DFT results

formula; system; functional; remark; transition level above valence band of amorphous In3GaZn2O8 (+2/+1) [eV]; transition level above valence band of amorphous In3GaZn2O8 (+1/0) [eV]; transition level above valence band of amorphous In3GaZn2O8 (0/-1) [eV]
oxygen interstitial near the heterointerface of an amorphous HfO2 film on amorphous In3GaZn2O8; 1.8 Å into the amorphous In3GaZn2O8 from interface 1, bonded to 1 Hf + 1 O at charge +2, bonded to 1 Hf + 2 Zn at charge -2; HISS; "one site in one model; a metastable level in HSE06; the glass itself may hold the carrier; its depth differs with its charge; the same calculation in HSE06 missed its lab check"; 0.86; 0.86; 2.56